Computed values

crystal & symmetry & case & method & HSE06 indium donor ionization energy [eV] & EA − E_VBM of the defect (HSE06) [eV] & ionisation energy of the defect's deepest level with respect to the nearer band edge (HSE06) [eV] \\
\hline
SrLaZnTaO6 & No. 7 & In replacing Zn & the study of a defect in HSE06 (with r²SCAN's lattice and size correction) & 0.71 & 4.97 & 0.71 \\
Zn4B6O13 & No. 217 & In replacing Zn & the study of a defect in HSE06 (with r²SCAN's lattice and size correction) & 1.37 & 4.21 & 1.37 \\